Calculated properties

| compound | theory | C-O distance in the transition state (breaking bond) [Å] | magnitude of the transition state's imaginary frequency (rigid slab) [cm-1] | net Bader charge on the adsorbate in the transition state [e] | zero-point correction to the forward barrier [eV] |
|---|---|---|---|---|---|
| fragmentation of adsorbed CHOH into CH and OH adspecies on Al-terminated Ni2Al3(10-11) | rev-vdW-DF2 | 1.90 | 349 | -1.79 | -0.07 |